Calculations on the (111) surface of L12 Pd3Fe (space group Pm-3m) (6.7 Å film) with GGA-PBE yield a net spin moment of 1.04 Bohr magnetons per atom.
With DFT-LDA, we obtain for substitutional Pb on the Sb site (Pb_Sb) in cuprostibite (Cu₂Sb) (1 in 8) an electronic density of states near the Fermi level (within about 0.4 eV) of 0.300 states/eV per atom.
Calculations on PtCoRu₂Si₈ (space group P2/m) with GGA-PBEsol yield a calculated energy band gap of 0.00 eV.
Calculations on Bi substituting for Sn (next to 4 Si) in SnGeSi3 (space group Cm) (1 in 6) with GGA-PBEsol yield a calculated widest band gap in the vicinity of the Fermi level of 0.312 eV and a calculated energy gap between occupied and unoccupied states of 0.000 eV.
Calculations on substitutional Ru (Ru_Tc) in Tc (space group Fm3̄m) (1 in 27) with GGA-PBE yield a cell length a of 3.866 angstrom, an average nearest-neighbor distance at the 12-coordinate dopant site of 2.725 angstrom and a relative change in mean atomic volume of -0.164 %.
With PBE+D3(BJ), we obtain for a neutral Cl vacancy in fluorite-type SrCl2 (space group Fm-3m) (24-atom cell) a total spin moment ms of the cell of 1 μ_B and a maximum spin magnetic moment on a single atom of 0.028 μ_B.
With HSE06@PBE, we obtain for Ge₃SSeTe(010) surface (space group Cm) (5.9 Å film) an E_vac − E_CBM of 4.04 eV.
Calculations on CsRbH2 (space group R-3m) with revTPSS yield an electron band mass of 0.49 mₑ.
Calculations on Zr4GaAl3 (space group Pmmm) with GGA-PBE yield an electronic density of states near the Fermi level (within about 0.4 eV) of 0.714 states/eV per atom.
Calculations on In₂ScYN₄ (space group C2/m) with MACE-MPA-0+D3(BJ) (machine-learned potential) yield a minimum optical phonon frequency ω_min at the Γ point (imaginary modes negative) of 102.1 1/cm.
Calculations on VTaSb₂O₁₀ (space group Cm) with DFT-LDA (remark: doubtful) yield an electron band mass of 0.64 mₑ.
With HSE06@PBE, we obtain for Ga2AlAs3 (space group Imm2) (under +0.75% of biaxial strain in the (001) plane) a calculated widest band gap in the vicinity of the Fermi level of 1.589 eV and a calculated energy gap between occupied and unoccupied states of 1.589 eV.